- ordered PtGe0.5Si0.5 [#31], (100) facet, d_slab = 5.4 Å: DFT (LDA) surface energy σ 1.63 J/m2
- clausthalite (PbSe), (001) facet, d_slab = 18.6 Å: DFT (PBE) surface energy σ 0.16 J/m2
- InTaS2Se2 [#14], (001) facet, d_slab = 12.7 Å: rev-vdW-DF2 (remark: doubtful: it includes the strain energy of another functional's geometry) surface energy σ 0.34 J/m2
- Pb3S2Se [P-3m1], (11-20) surface, 8.6 Å film: DFT (LDA) (remark: doubtful: it includes the strain energy of another functional's geometry) surface energy σ 0.44 J/m2
- AlB3N2P2 [#8], (010) facet, d_slab = 6.1 Å: PBE+D3 (remark: doubtful: it includes the strain energy of another functional's geometry) surface energy σ 0.90 J/m2
- Ag [Fm-3m], (111) surface, 11.7 Å film: DFT (PBE) (remark: doubtful: it includes the strain energy of another functional's geometry) surface energy σ 0.69 J/m2 [experimental value: Ag (Fm-3m): mean surface energy = 1.14 J/m² (crystal-vapour)]
- brannerite-type CdV2O6 [#12], (010) facet, d_slab = 5.3 Å: DFT (PBEsol) surface energy σ 0.67 J/m2
- orthorhombic Ag3Sn, (100) facet, d_slab = 4.8 Å: DFT (PBEsol) surface energy σ 0.79 J/m2
- ZrO2 [Pca21], (100) surface, 5.3 Å film: DFT (PBEsol) (remark: doubtful: the cells may differ in a second way, such as a distortion that only some of them made, so their differences needn't come from the stated change) surface energy σ 1.28 J/m2 [experimental value: ZrO2 (monoclinic, P21/c): mean surface energy = 3.4 J/m² (surface enthalpy, anhydrous surface, averaged over facets, calorimetry on nanoparticles)]
- In2GaAlSb4 [#8], (010) facet, d_slab = 9.1 Å: PET-OMat-S (machine-learned potential) surface energy σ 0.40 J/m2
- MgCdS2 [P3m1], (11-20) surface, 10.2 Å film: DFT (PBE) (remark: doubtful: it includes the strain energy of another functional's geometry) surface energy σ 0.45 J/m2
- LiC [#71], (100) facet, d_slab = 10.9 Å: LAK (remark: doubtful: it includes the strain energy of another functional's geometry) surface energy σ 0.58 J/m2
- GaAl2P3 [#156], (11-20) facet, d_slab = 7.7 Å: DFT (PBEsol) surface energy σ 0.95 J/m2
- fluorite CdF2, (111) facet, d_slab = 12.5 Å: rVV10 (remark: doubtful: it includes the strain energy of another functional's geometry) surface energy σ 0.51 J/m2
- MgAg [#166], (10-10) facet, d_slab = 5.2 Å: PET-MAD-S 1.6 (machine-learned potential) surface energy σ 0.86 J/m2
- Au, (111) facet, d_slab = 9.6 Å: EAM (force field) surface energy σ 1.20 J/m2 [experimental value: Au (fcc, Fm-3m): mean surface energy = 1.4 J/m²]
- MgGeN2 [#166], (10-10) facet, d_slab = 3.4 Å: PET-OMat-S (machine-learned potential) surface energy σ 1.95 J/m2
- YP [Fm-3m], (001) surface, 14.0 Å film: DFT (LDA) surface energy σ 0.93 J/m2
- MgBeO2 [#156], (11-20) facet, d_slab = 7.5 Å: DFT (LDA) (remark: doubtful: it includes the strain energy of another functional's geometry) surface energy σ 1.16 J/m2
- β-Sn3N4, (0001) facet, d_slab = 8.6 Å: BLYP (remark: doubtful: it includes the strain energy of another functional's geometry) surface energy σ 1.37 J/m2
- Ru, (10-10) facet, d_slab = 7.1 Å: DFT (PBE) surface energy σ 2.93 J/m2
- FeNiZnSn [#99], (110) facet, d_slab = 8.6 Å: DFT (PBE) surface energy σ 0.59 J/m2
- Na3N [P6/mmm], (11-20) surface, 8.9 Å film: DFT (PBEsol) surface energy σ 0.29 J/m2
- PdSe2 [#205], (001) facet, d_slab = 6.2 Å: DFT (PBE) surface energy σ 0.19 J/m2
- AlB2-type NbB2, (11-20) facet, d_slab = 7.7 Å: SevenNet-l3i5 (machine-learned potential) surface energy σ 2.00 J/m2
- InAl2Sb3 [#44], (010) facet, d_slab = 20.2 Å: PBE+D3(BJ) (remark: doubtful: it includes the strain energy of another functional's geometry) surface energy σ 0.75 J/m2
- ordered Mg0.5Zn0.5O [#166], (11-20) facet, d_slab = 7.6 Å: MACE-MPA-0 (machine-learned potential) surface energy σ 1.72 J/m2
- MgCuAl2 [#63], (001) facet, d_slab = 14.1 Å: DFT (PBEsol) surface energy σ 1.58 J/m2
- SnGeO4 [P21/c], (001) surface, 10.2 Å film: DFT (PBEsol) surface energy σ 1.46 J/m2
- ZrTaCN [R3m], (11-20) surface, 9.6 Å film: DFT (PBE) surface energy σ 2.71 J/m2
- Ga2Al3P2As3 [#160], (11-20) facet, d_slab = 7.9 Å: PET-OMAD-S+D3(BJ) (machine-learned potential) surface energy σ 1.07 J/m2
- CaAg [#63], (010) facet, d_slab = 5.7 Å: PET-MAD-S 1.6 (machine-learned potential) surface energy σ 0.54 J/m2